First-principles data

Ga-doped polar orthorhombic ZrO2 (Pca2₁) with Ga on 6.25% of cation sites and charge-compensating vacancies on 1.56% of O sites, Zr30Ga2O63 SQS (one configuration), (111) film strained biaxially by +1%, collective polarization reversal with role reversal of polar and spacer layers; r2SCAN+rVV10; volume per cation at the transition state: 34.16 Å^3; computed band-gap energy (at the transition state): 4.09 eV
Sr-doped polar orthorhombic Hf0.5Zr0.5O2 (Pca2₁) with Sr on 6.25% of cation sites and charge-compensating vacancies on 3.12% of O sites, Hf15Zr15Sr2O62 SQS (one configuration), (001) film strained biaxially by 0%, collective polarization reversal with role reversal of polar and spacer layers; r2SCAN+rVV10; volume per cation at the transition state: 34.10 Å^3; computed band-gap energy (at the transition state): 4.25 eV
rock salt ZnO with In on 12.5% of the cation sites and compensating vacancies on 6.25% of the cation sites, stress-free, one quasi-random Zn39In6O48 cell; r2SCAN+rVV10; volume per cation site: 19.98 Å^3
Ge-substituted Pca2₁ Hf0.75Zr0.25O2, 3.12% of cation sites, σ = 0, one Hf23Zr8GeO64 SQS supercell, coherent polarization reversal with polar/spacer layer exchange; r2SCAN+rVV10 (remark: another path to the same state is lower); volume per cation at the transition state: 35.23 Å^3; computed band-gap energy (at the transition state): 4.82 eV
La:HfO2 (polar Pca2_1, 12.5% cation substitution, adjacent cation planes ⊥ a filled in sequence, compensating vacancies on 3.12% of O sites), unstressed, Hf28La4O62 simulation cell, polarization switching of 32 f.u. along the lowest unconstrained path identified; r2SCAN+rVV10; volume per cation at the transition state: 34.89 Å^3; computed band-gap energy (at the transition state): 4.37 eV
polar Pca2₁ ZrO2 with cation-site fractions of 6.25% Mg and 6.25% W, unstressed, one Zr28Mg2W2O64 SQS, +P to −P along the lowest unconstrained path located, 32 f.u. switched; r2SCAN+rVV10; volume per cation at the transition state: 34.14 Å^3; computed band-gap energy (at the transition state): 3.37 eV
Ti-substituted Pca2₁ HfO2, 6.25% of cation sites, (001) thin film, +1% epitaxial strain, one Hf30Ti2O64 SQS supercell, lowest unconstrained path found for ferroelectric switching of 32 f.u.; r2SCAN+rVV10 (remark: the saddle is unconfirmed); volume per cation at the transition state: 33.72 Å^3; computed band-gap energy (at the transition state): 3.50 eV
polar orthorhombic (Pca21) Hf0.5Zr0.5O2, (011) film at +2% biaxial strain, one quasi-random Hf16Zr16O64 cell, uniform polarization reversal with oxygen crossing the cation planes, through Pbcm; r2SCAN+rVV10; volume per cation at the transition state: 33.27 Å^3; computed band-gap energy (at the transition state): 4.62 eV